compound; case; method; remark; min. Si-Ge bond distance [Å]; longest Si–Ge bond length [Å]; bond length between surface Si and adsorbate N [Å]
bare Si0.5Ge0.5(100), with buckled dimers (p(2×2)); "surface Si atom (bonded to 3 Ge, and to N of the adsorbate; 0.4 Å below the adsorbate-free surface's top heavy atom) beside reacted SiMe2(NMe2)2 (split into C4H12NSi (on Ge and Si) and C2H6N (on Si)), coverage 0.82 per nm²"; r²SCAN+rVV10; "one random arrangement of the alloy; other products may be lower"; 2.38; 2.46; 1.74